According to DD-r2SCANH, Ga2Se2Te in I41md has a calculated widest gap in the density of states around EF of 3.046 eV and a calculated energy gap between occupied and unoccupied states of 3.046 eV.